First-principles data

Q: What does LAK on r²SCAN geometries give for a Ga atom (bonded to 5 O and 1 H; to 6 O without the defect; 2.07 Å from the defect) at an O vacancy holding one H (charge -1; as H on metal; the missing O was bonded to 2 In, 1 Ga and 1 Zn; nearest metals Zn at 1.6 Å, Ga at 2.2 Å, In at 2.4 Å, Ga at 3.1 Å and In at 3.3 Å) in amorphous InGaZnO4 (remark: such values missed their lab check; a learned potential made the glass; metals trap two of the electrons, and in HSE06 such forms are almost never as stable as charge +1)?
A: The quadrupole coupling C_Q of ⁷¹Ga is 19.6 MHz.